Computed values

Task: estimate the PBE+D3(BJ) result for WVSe4 [P-6m2].
Answer: DOS within ~0.2 eV of E_F 0.258 states/eV per atom, electron spin polarization in an energy window around E_F -30.96 % and maximum local spin moment 0.846 Bohr magnetons

Q: What does PET-MAD-S 1.6 (machine-learned potential) give for TiWO5 [Amm2] (strained +2.25% in shear between [100] and [010])?
A: The energy relative to the unstrained structure is 1.344 meV atom⁻¹ and the shear stress is 1.490 GPa.

Q: What does DFT (LDA) give for CoSi2 [P6/mmm]?
A: The DOS within ~0.2 eV of E_F is 0.992 states/eV per atom, the Fermi-surface average of v_F is 3.614 10⁵ m/s and the maximum local spin moment is 0.004 Bohr magnetons.

Task: estimate the DFT (LDA) result for rock-salt sodium fluoride [Fm-3m].
Answer: calculated E_gap 6.13 eV
In the lab, NaF (Fm-3m) shows a band gap of 12.0 eV (298 K, approximate value).

Task: estimate the DFT-HSE06 result for ordered Cd0.5Hg0.5Te [P3m1] (biaxially strained by +1% in the (0001) plane).
Answer: calculated smallest valence-to-conduction band gap at the same k-point 0.362 eV

Task: estimate the revPBE result for C15 HfV2 [Fd-3m].
Answer: D(E_F) 2.730 states/eV per atom

Task: estimate the DFT-r2SCAN result for ordered Ta0.5Nb0.5P [R-3m].
Answer: formation energy -0.59 eV atom⁻¹

Q: What does DFT-r2SCAN give for Al4PAs3 [Amm2]?
A: The harmonic average of the effective mass of holes over crystal directions is 0.286 m0, the shear modulus (VRH average) is 46.62 GPa, the modulus of elasticity (Hill average) is 117.0 GPa, the Hill-averaged Poisson ratio is 0.254 and the Vickers hardness H_V from an empirical formula is 7.040 GPa.

Q: What does DFT-PBEsol give for BaZrTe3 [Pnma]?
A: The incompressibility is 38 GPa.

Task: estimate the DFT-PBE result for TaAlN [P4/nmm] (remark: without LO-TO splitting).
Answer: highest Γ-point phonon frequency 613 cm-1

Q: What does LDA+U give for Pb3Zr2TiO9 [Pm]?
A: The calculated E_gap is 2.37 eV.

Q: What does DFT (LDA) give for SiNbN2 [I41/amd] (remark: doubtful: it includes the strain energy of another functional's geometry)?
A: The formation energy is -0.85 eV atom⁻¹.

Q: What does BLYP give for α-molybdenum diboride [P6/mmm]?
A: The lowest zone-centre optic mode frequency (negative when imaginary) is 239.3 cm-1.

Q: What does DFT-PBE give for an isolated sheet of Ti3SeS5 (keeping the Hf3SeS5 lattice) (remark: doubtful)?
A: The electron affinity (EA) is 5.59 eV.

Task: estimate the DFT-PBE result for rhombohedral BiAlO3.
Answer: calculated E_gap 2.84 eV

Task: estimate the DFT (LDA) result for an isolated sheet of GeSb2Se4 (uniaxial strain ε_yy = -1%, y in-plane and ⊥ shortest lattice vector) (remark: doubtful).
Answer: electron affinity (EA) 4.74 eV

Task: estimate the DFT-PBE result for ZrNbGe2 [Immm].
Answer: mean atomic volume 18.2 Å³/atom

Task: estimate the DFT-r2SCAN result for Hf2TiMoSi4 [Pmmm] (under an applied pressure of 16 GPa).
Answer: DOS within ~0.2 eV of E_F 0.504 states/eV per atom

Q: What does DFT (LDA) give for Si2CGe [Pmm2] (remark: without LO-TO splitting)?
A: The highest Γ-point phonon frequency is 628 cm-1.

Task: estimate the HSEsol result for a sheet of WMoO6.
Answer: calculated smallest valence-to-conduction band gap at the same k-point 3.352 eV

Task: estimate the SevenNet-l3i5 (machine-learned potential) result for VWN2 [P4/mmm].
Answer: lowest zone-centre optic mode frequency (negative when imaginary) -288.8 cm-1

Q: What does HSE06@PBE give for KInP2S7 [C2]?
A: The calculated E_gap is 3.13 eV.

Task: estimate the DFT-PBEsol result for CsCl-type RuSi [Pm-3m].
Answer: mean atomic volume 12.4 Å³/atom

Q: What does PET-OMat-S (machine-learned potential) give for ordered PtGe0.5Si0.5 [P21/m]?
A: The mean atomic volume is 16.1 Å³/atom.